DFT results

Within LDA on r2SCAN+rVV10 geometries, a shorted capacitor of polar (Pca21) HfO2 (001) between Pt(111) electrodes (8 cation planes thick, fcc Pt strained to fit the film, abrupt single-domain model, polarization counted from cubic fluorite) (remark: the same calculation in HSE06 missed its lab check; the electrode is strained by up to 6.2%; an electrode reconstructed) is found to have a p-type SBH (polarization into the interface) of 1.25 eV. Within PBEsol on r2SCAN+rVV10 geometries, a ferroelectric Pca2_1 ZrO2(001) film sandwiched between N-terminated MoN(0001) electrodes under short-circuit conditions (8 cation layers thick, NiAs-type MoN strained to match the film, abrupt interfaces, single domain, polarization referenced to cubic fluorite) (remark: the same calculation in HSE06 missed its lab check; the electrode is strained by up to 7.6%; an electrode reconstructed) is found to have a p-type SBH (polarization into the interface) of 0.90 eV.